V_O near the orthorhombic Hf0.5Zr0.5O2(100)/amorphous Al2O3 interface, 2.3 Å deep in the a-Al2O3 layer measured from interface 1, bonded to 3 Al; TASK (remark: one site in one model; a metastable level in HSE06; the same calculation in HSE06 missed its lab check); E(+1/0) − Ev, orthorhombic Hf0.5Zr0.5O2 3.28 eV
interstitial O near the interface of orthorhombic Hf0.5Zr0.5O2(100) on amorphous SiO2, 0.8 Å into the amorphous SiO2 from interface 2, bonded to 1 O + 1 Si at charge +2, bonded to 1 Hf + 2 Si at charge -2; TASK (remark: one site in one model; includes a wider rearrangement of the stack; its rebonding leaves an atom further out short of a bond; the same calculation in HSE06 missed its lab check); E(+2/+1) − Ev, orthorhombic Hf0.5Zr0.5O2 0.37 eV